Simulation summary

Q: What does TM give for Ta2N in P-31m?
A: The volume is 13.3 A^3/atom.

Task: estimate the r²SCAN+rVV10 result for rhombohedral arsenic tritelluride (under biaxial strain of +1.6% in the (0001) plane).
Answer: total energy per atom referenced to zero strain 3.904 meV/atom and mean in-plane stress σ∥ (positive = tensile) 1.371 GPa

Q: What does PBEsol give for Ta3NbAs4P4 in P1?
A: The formation energy from the elements is -0.65 eV atom⁻¹.

Q: What does r2SCAN give for Ir3Ga2Al intermetallic in P4/mmm (+1.5% (001) biaxial strain, out-of-plane dimension fixed)?
A: The average nearest-neighbour interatomic distance is 2.634 Å, the min. Ir–1NN distance is 2.626 Å and the longest center-to-vertex distance in the Ir coordination polyhedron is 2.643 Å.

Task: estimate the PBEsol result for Cs4RbCuO2Te in P4/mmm.
Answer: single-crystal elastic constant C33 38.62 GPa, single-crystal elastic constant C44 4.91 GPa, VRH Poisson's ratio 0.338, polycrystalline longitudinal sound velocity 2.623 km/s, transverse sound velocity vt of the polycrystalline aggregate 1.298 km/s and Debye temperature from elastic wave velocities 132.2 K

Task: estimate the HSE06 result for Al5AsSb4 in Cm.
Answer: computed energy gap 1.66 eV

Q: What does HSE06 give for Be2Cd4SeTe5 in P3m1?
A: The computed direct band gap is 1.491 eV.

Q: What does PBEsol give for NbW2CN2 in Cm?
A: The density of states within about 0.2 eV of the Fermi energy is 0.303 states/eV per atom, the Voigt–Reuss–Hill shear modulus is 249.9 GPa, the Hill Young's modulus EH is 616.5 GPa, the direction-averaged Drude plasma frequency is 4.650 eV, the direction-averaged resistivity scaling figure of merit (ρ0λ) is 12.22 10⁻¹⁶ Ω m² and the VRH Poisson's ratio is 0.233.

Q: What does PBEsol give for barium lead strontium oxide (Ba2PbSrO4) in P4/mmm?
A: The formation energy from the elements is -2.25 eV atom⁻¹.

Q: What does PBEsol give for barium zinc silver germanide (Ba4Zn3AgGe4) in I-42m?
A: The minimum optical phonon frequency ω_min at the Γ point (imaginary modes negative) is 43.80 cm^-1.

Task: estimate the PBEsol result for Y3Au3Ag3Al2Ga in Imm2 (+3.6% uniaxial strain parallel to [001]).
Answer: minimum optical phonon frequency ω_min at the Γ point (imaginary modes negative) 10.19 cm^-1

Task: estimate the MS-PBEl result for Ti2Ir3Al intermetallic in P4/mmm.
Answer: density of states within about 0.2 eV of the Fermi energy 0.528 states/eV per atom